Calculated properties

formula; space group; theory; remark; compression modulus [GPa]
O8Ti2VW; Pmmm; SevenNet-l3i5 (machine-learned potential); doubtful: it relaxed to a cell whose proportions differ from the given one's by over 8%; 222
Pd4S5Se3; R3; PET-OMat-S (machine-learned potential); -; 86